DFT results

Formula	Space group	Case	Theory	Remark	Result
Ti4SiC2S	P-6m2, No. 187	B atom occupying a C lattice site, 1 in 8	r2SCAN+D3(BJ)	-	average DOS within approximately ±0.4 eV of the Fermi level 0.336 states/eV per atom
Y3IrRhPtZn3	P3	-	DFT-HSE06	-	average DOS within approximately ±0.4 eV of the Fermi level 0.467 states/eV per atom
ordered SrMg0.8Zn0.2	P4/mmm, No. 123	Al atom occupying a Zn lattice site, 1 in 4	r2SCAN+SOC	-	average DOS within approximately ±0.4 eV of the Fermi level 0.805 states/eV per atom
Ca4Ir	Pm-3m, No. 221	-	HISS	-	average DOS within approximately ±0.4 eV of the Fermi level 0.487 states/eV per atom
La2Zn2In3	P2_1/m, No. 11	Al atom occupying a Zn lattice site, 1 in 8	DFT-PBEsol	-	average DOS within approximately ±0.4 eV of the Fermi level 0.470 states/eV per atom
TiHfCN	Pmm2, No. 25	-	DFT-PBEsol	-	average DOS within approximately ±0.4 eV of the Fermi level 0.278 states/eV per atom
La4SbSe3	I4/mmm	-	vdW-DF3-opt2	-	average DOS within approximately ±0.4 eV of the Fermi level 0.539 states/eV per atom
Cd3SnS2Se2	Pmm2, No. 25	-	vdW-DF-C09	-	average DOS within approximately ±0.4 eV of the Fermi level 0.127 states/eV per atom
Sr5Ga5Bi	P-6m2, No. 187	neutral Sr vacancy (14-fold site), 33-atom cell	r2SCAN+SOC	-	average DOS within approximately ±0.4 eV of the Fermi level 0.259 states/eV per atom
PtCuAl6	Pmmm, No. 47	-	DFT-HSE06	-	average DOS within approximately ±0.4 eV of the Fermi level 0.294 states/eV per atom; polycrystalline shear modulus in the Voigt-Reuss-Hill approximation 50.01 GPa; modulus of elasticity (Hill average) 129.9 GPa; polycrystalline Poisson's ratio ν (Hill average) 0.299
γ-TiAl	P4/mmm, No. 123	vanadium atom occupying a Ti lattice site, 1 in 16	DFT-PBEsol	-	average DOS within approximately ±0.4 eV of the Fermi level 0.873 states/eV per atom
ZrRhNiIn	F-43m, No. 216	-	DFT-PBEsol	-	average DOS within approximately ±0.4 eV of the Fermi level 0.784 states/eV per atom
MnZnSnSe4	Imma	neutral Sn-on-Se antisite (next to 2 Mn, 1 Sn and 1 Zn), 28-atom cell	DFT-PBEsol	-	average DOS within approximately ±0.4 eV of the Fermi level 0.394 states/eV per atom; near-EF spin polarization 9.49 %; net spin magnetic moment per cell 13.27 μB; largest atomic spin magnetic moment 3.645 μB
Ni4Zn3Ga	Pmma, No. 51	-	HSEsol	-	average DOS within approximately ±0.4 eV of the Fermi level 0.269 states/eV per atom
ScPtPdNi	Pmmm	-	DFT-PBEsol	-	average DOS within approximately ±0.4 eV of the Fermi level 0.854 states/eV per atom; near-EF spin polarization -17.00 %; largest atomic spin magnetic moment 0.262 μB
Ba2SrPt7B2	C2/m	neutral B vacancy, 36-atom cell	DFT-PBEsol	-	average DOS within approximately ±0.4 eV of the Fermi level 0.315 states/eV per atom
Ni3Au2CuSn6	P-31m, No. 162	-	N12	-	average DOS within approximately ±0.4 eV of the Fermi level 0.438 states/eV per atom
Ti3Ru4Al	Fmmm, No. 69	-	DFT-HSE06	-	average DOS within approximately ±0.4 eV of the Fermi level 0.309 states/eV per atom
Fe3Ge	Fm-3m	Co substituting for Fe (next to 4 Fe and 4 Ge), 1 in 24	r2SCAN+rVV10	-	average DOS within approximately ±0.4 eV of the Fermi level 0.722 states/eV per atom; near-EF spin polarization -46.36 %; net spin magnetic moment per cell 55.71 μB; largest atomic spin magnetic moment 2.735 μB
CuRhGe	P-62m, No. 189	Al atom occupying a Ge lattice site (next to 6 Cu and 3 Rh), 1 in 9	DFT-r2SCAN	-	average DOS within approximately ±0.4 eV of the Fermi level 0.317 states/eV per atom
A15 V3Sn	Pm-3n, No. 223	Re atom occupying a vanadium lattice site, 1 in 24	DFT-HSE06	-	average DOS within approximately ±0.4 eV of the Fermi level 0.749 states/eV per atom
BaPbTiNbO6	I4/mmm	-	DFT-r2SCAN	-	average DOS within approximately ±0.4 eV of the Fermi level 0.239 states/eV per atom; excess enthalpy over a mechanical mixture of P4/mmm Pb2TiNbO6 and P4/mmm Ba2TiNbO6 -1.182 meV per atom
ordered PtSe1.6Te0.4	P3m1, No. 156	As atom occupying a Se lattice site (site 5 of 8), 1 in 24	DFT-PBEsol	-	average DOS within approximately ±0.4 eV of the Fermi level 0.306 states/eV per atom
WPt6Au	P4/mmm, No. 123	Pd atom occupying an Au lattice site, 1 in 4	MS-B86bl	-	average DOS within approximately ±0.4 eV of the Fermi level 0.756 states/eV per atom
Y3Sb2Se	P-3m1, No. 164	P atom occupying a Se lattice site, 1 in 4	DFT-r2SCAN	-	average DOS within approximately ±0.4 eV of the Fermi level 0.256 states/eV per atom
AlB2-type NbB2	P6/mmm, No. 191	Au atom occupying a Nb lattice site, 1 in 8	WC	-	average DOS within approximately ±0.4 eV of the Fermi level 0.326 states/eV per atom
Ta3RhCo8	P2/m, No. 10	Nb atom occupying a Ta lattice site (next to 10 Co and 2 Rh), 1 in 6	DFT-PBEsol	-	average DOS within approximately ±0.4 eV of the Fermi level 1.036 states/eV per atom
Bi2O2Te	I4/mmm, No. 139	Gd atom occupying a Bi lattice site, 1 in 10	DFT-r2SCAN	-	average DOS within approximately ±0.4 eV of the Fermi level 0.022 states/eV per atom; near-EF spin polarization 2.12 %; net spin magnetic moment per cell 7 μB; largest atomic spin magnetic moment 6.933 μB
Tc2P3	C2/m, No. 12	neutral P vacancy (site 3 of 3), 30-atom cell	DFT-r2SCAN	-	average DOS within approximately ±0.4 eV of the Fermi level 0.401 states/eV per atom
Ni2Ge	P63/mmc	Ta substituting for Ge, 1 in 12	DFT-r2SCAN	-	average DOS within approximately ±0.4 eV of the Fermi level 0.537 states/eV per atom
Ca2Zn6Si3	P31m	neutral Zn-on-Ca antisite, 33-atom cell	DFT-PBEsol	doubtful: the cell's symmetry or starting geometry may have kept it from a lower structure	average DOS within approximately ±0.4 eV of the Fermi level 0.266 states/eV per atom
WVS3Te	P3m1	P substituting for S (site 5 of 6), 1 in 18	DFT-r2SCAN	-	average DOS within approximately ±0.4 eV of the Fermi level 0.253 states/eV per atom; near-EF spin polarization -14.67 %; net spin magnetic moment per cell 2.862 μB; largest atomic spin magnetic moment 0.919 μB